Simulation summary

Calculations on monoclinic BaBe2(BO3)2 (C2/m) with a learned potential, on slabs that it relaxed and DFT didn't yield a mean surface energy γ of the equilibrium morphology (slabs relaxed by ML force field, not by DFT) of 0.80 J/m2, a percentage area of the dominant form in the equilibrium habit, from slabs optimised with a machine-learned interatomic potential and not DFT of 48 %, an equilibrium morphology flatness from MLFF-optimised slabs without DFT re-optimisation of 1.26, an equilibrium crystal shape (ECS) elongation from MLFF-relaxed slabs without DFT relaxation of 1.14 and a sphericity of the equilibrium crystal shape from slabs relaxed with a machine-learning potential rather than DFT of 0.87.

With a learned potential, on slabs that it relaxed and DFT didn't, we obtain for rhombohedral EuSiF6 (R-3m) a mean surface energy γ of the equilibrium morphology (slabs relaxed by ML force field, not by DFT) of 0.45 J/m2, a percentage area of the dominant form in the equilibrium habit, from slabs optimised with a machine-learned interatomic potential and not DFT of 73 %, an equilibrium morphology flatness from MLFF-optimised slabs without DFT re-optimisation of 1, an equilibrium crystal shape (ECS) elongation from MLFF-relaxed slabs without DFT relaxation of 1.74 and a sphericity of the equilibrium crystal shape from slabs relaxed with a machine-learning potential rather than DFT of 0.87.